Computed values

According to HSE, cubic CdO2 (Pa-3) has a calculated least direct gap of 3.20 eV.

At the rev-vdW-DF2 level, Ge2SeS (R3m) shows a volume of 21.8 Å³ per atom.

At the r²SCAN+rVV10 level, the (210) facet of BiInSe2 (P4/mmm) shows a surface energy of 0.30 J/m².

According to Boltzmann transport at a constant relaxation time (r²SCAN's bands fitted to HSE06's, with spin-orbit coupling), LaScPd2Bi2 (R3m) (temperature: 300, bands: hse06, doping: 20) has a Seebeck coefficient with 10²⁰ holes per cm³ at 300 K from the bands alone of 63 μV/K, a conductivity mass with 10²⁰ holes per cm³ at 300 K of 0.33 mₑ, a complexity factor with 10²⁰ holes per cm³ at 300 K of 1.7, a peak power factor with holes at 300 K for 10 fs of 4.3 μW/(cm K²), a peak power factor with holes at 300 K for 10 fs along the best axis of 4.9 μW/(cm K²) and a ratio of the best axis's peak power factor with holes at 300 K to the worst axis's at that doping of 1.2.

At the Meep, on r²SCAN level, TaNiB2 (Pnma) shows a contrast of the mask's dense lines of 96.6 % and a mask's difference in best focus between two pitches of 5.8 nm.

At the r²SCAN, of the electrons alone, at long wavelengths level, KTe2O6 (R-3m) shows a birefringence of 0.329 and a refractive index of 2.297.

At the r²SCAN+rVV10 level, Ca4SbBr5 (C2/m) shows a formation energy of -2.03 eV per atom.

According to r²SCAN+rVV10, Cs2SnP2 (Ibam) has a density of 4.05 g/cm³, an energy above competing phases of 9 meV/atom and a cohesive energy of 2.95 eV/atom.

According to r²SCAN, Ti2Cu3 (I4/mmm) (remark: the magnetic order is undecided) has a net magnetic moment of 0.00 μB per atom.

At the r²SCAN level, GaAlSiO4 (P6_3) shows a volume of 14.4 Å³ per atom.

At the a learned potential, harmonic, on a structure that the potential relaxed and DFT didn't level, Ca2Nb2O7 (Ima2) shows a lowest optical phonon at Γ (negative if imaginary) by a learned potential of -46 cm⁻¹, a highest phonon at Γ without the LO shift by a learned potential of 940 cm⁻¹, a lowest phonon among the waves that double the cell (negative if imaginary) by a learned potential of -53 cm⁻¹, a most imaginary phonon (negative, or 0 if there is none) by a learned potential of -53 cm⁻¹ and a top of the phonon spectrum by a learned potential of 953 cm⁻¹.

At the HSE level, Sr5Ti2N6 (C2/c) shows a calculated band gap of 2.58 eV.

At the r²SCAN level, BeGaBO4 (R-3) shows a shear modulus of 84 GPa and a Young's modulus of 219 GPa.

According to Meep, on r²SCAN+rVV10, HfSn4Ta3S8 (P6_3/mmc) has a contrast of the mask's dense lines of 95.1 % and a mask's difference in best focus between two pitches of 6.0 nm.

At the HSEsol, of the electrons alone, at long wavelengths level, GaAs shows a birefringence of 0.000 and a refractive index of 3.293. As measured, GaAs (F-43m) has a refractive index of 3.43 (single crystal, infrared).

According to G₀W₀@r²SCAN, TaBeB (P-6m2) (remark: a lower bound) has a lifetime of holes at 2 eV by G0W0 of 32.9 fs and an inelastic mean free path of holes at 2 eV by G0W0 of 16.9 nm.